{"compound": "ZB indium(III) phosphide", "system": "Si on the P site (Si(P)), charge 0, spin 1/2, about Cs symmetry, nucleus: P with 4 In at 2.55 to 2.57 Å, 4.16 Å from the atom with the most spin", "method": "HSE06", "remark": "sensitive to the k-mesh; the isotropic part lacks core polarization", "³¹P principal hyperfine coupling constant (smallest in magnitude) [MHz]": -1.32, "³¹P principal hyperfine coupling constant (intermediate in magnitude) [MHz]": -1.43, "largest-magnitude eigenvalue of A(³¹P) [MHz]": 30.7}